DFT results

## Ag2NiCl4 (space group Cmmm)
r2SCAN+U shifted to the HSE06 gap results
direct absorption onset at α = 1 μm⁻¹: 4.48 eV
calculated energy difference ΔE (absorption onset minus band gap): 1.54 eV
direct absorption onset at α = 10 μm⁻¹: 5.07 eV
direct absorption coefficient at 589 nm: 0.00 per μm
ideal PCE at 0.5 μm absorber thickness (direct transitions only): 0.6 %

## SBr3Cl (space group Pmn21)
r2SCAN+rVV10 shifted to the HSE06 gap results
direct absorption onset at α = 1 μm⁻¹: 3.25 eV
calculated energy difference ΔE (absorption onset minus band gap): 0.33 eV
direct absorption onset at α = 10 μm⁻¹: 3.40 eV
direct absorption coefficient at 589 nm: 0.00 per μm
ideal PCE at 0.5 μm absorber thickness (direct transitions only): 2.2 %

## CsNaTcBr6 (space group P-31c)
r2SCAN+rVV10 shifted to the HSE06 gap results
direct absorption onset at α = 1 μm⁻¹: 3.07 eV
calculated energy difference ΔE (absorption onset minus band gap): 0.07 eV
direct absorption onset at α = 10 μm⁻¹: 3.18 eV
direct absorption coefficient at 589 nm: 0.00 per μm
ideal PCE at 0.5 μm absorber thickness (direct transitions only): 3.9 %

## BaUNbO6 (space group P-31c)
r2SCAN+U shifted to the HSE06 gap results
direct absorption onset at α = 1 μm⁻¹: 4.86 eV
calculated energy difference ΔE (absorption onset minus band gap): 1.56 eV
direct absorption onset at α = 10 μm⁻¹: 5.31 eV
direct absorption coefficient at 589 nm: 0.00 per μm
ideal PCE at 0.5 μm absorber thickness (direct transitions only): 0.2 %

## TlCo2PaO6 (space group Cmcm)
r2SCAN+U shifted to the HSE06 gap results
direct absorption onset at α = 1 μm⁻¹: 3.34 eV
calculated energy difference ΔE (absorption onset minus band gap): 0.02 eV
direct absorption onset at α = 10 μm⁻¹: 3.58 eV
direct absorption coefficient at 589 nm: 0.00 per μm
ideal PCE at 0.5 μm absorber thickness (direct transitions only): 2.0 %

## CaAgAlF6 (space group P-31c)
r2SCAN shifted to the HSE06 gap results
direct absorption onset at α = 1 μm⁻¹: 5.89 eV
calculated energy difference ΔE (absorption onset minus band gap): 0.76 eV
direct absorption onset at α = 10 μm⁻¹: 8.47 eV
direct absorption coefficient at 589 nm: 0.00 per μm
ideal PCE at 0.5 μm absorber thickness (direct transitions only): 0.0 %

## AgFe2F8 (space group C2/m)
r2SCAN+U shifted to the HSE06 gap results
direct absorption onset at α = 1 μm⁻¹: 2.98 eV
calculated energy difference ΔE (absorption onset minus band gap): 0.12 eV
direct absorption onset at α = 10 μm⁻¹: 3.51 eV
direct absorption coefficient at 589 nm: 0.00 per μm
ideal PCE at 0.5 μm absorber thickness (direct transitions only): 4.8 %

## AgTaO2F2 (space group P21/m)
r2SCAN shifted to the HSE06 gap results
direct absorption onset at α = 1 μm⁻¹: 4.71 eV
calculated energy difference ΔE (absorption onset minus band gap): 0.37 eV
direct absorption onset at α = 10 μm⁻¹: 5.59 eV
direct absorption coefficient at 589 nm: 0.00 per μm
ideal PCE at 0.5 μm absorber thickness (direct transitions only): 0.0 %